Computed values

PbBiVO5 (C2/m), (11-1) surface, ending in Pb over O, from the bulk band edges by r2SCAN meta-GGA → electron affinity 2.9 eV
tetragonal dipotassium pentafluoroaluminate (1 0 0) (P4/mmm, No. 123), terminated by half a layer of K over 2 F, from the bulk band edges by HSE06 hybrid DFT → ionization potential 7.2 eV
zincblende Ge0.5Si0.5, neutral vacant Si site (VSi), Si-rich by r2SCAN meta-GGA → defect formation energy 3.1 eV
tetragonal SrRhIrGa2 (0 0 1) (I-4m2, No. 119), terminated by half a layer of Sr over Ga by r2SCAN meta-GGA → tensile surface stress averaged over directions 0.7 N/m
Lu3Ga5O12 (Ia-3d), Mg on Ga's site, site 16a at 0 0 0 by r2SCAN with HSE06 band edges (remark: further charges may be stable) → transition level above valence band (0/-1) 1.02 eV, transition level below conduction band (0/-1) 4.18 eV
rutile germanium oxide, F-As pair (FO–AsGe) by HSE06 hybrid DFT → transition level above valence band (+2/0) 2.71 eV, transition level below conduction band (+2/0) 1.03 eV
defect zincblende Si3P4, As atom occupying a Si lattice site (AsSi) by r2SCAN with HSE06 band edges (remark: further charges may be stable) → transition level above valence band (+1/0) 0.97 eV, transition level below conduction band (+1/0) 0.04 eV
tetragonal ordered BeSn0.5Si0.5As2 (1 0 1) (I-4, No. 82), terminated by As over Be and As, from the bulk band edges by HSE06 hybrid DFT → electron affinity 3.8 eV